Calculated properties

According to ωB97X-D3(BJ), gaseous Nb(CF3)Cl4⁻ (doublet, anion of: tetrachloro(trifluoromethyl)niobium) has a lowest Hirshfeld spin population on one Cl atom of 0.00 and a highest Hirshfeld spin population on one Cl atom of 0.06.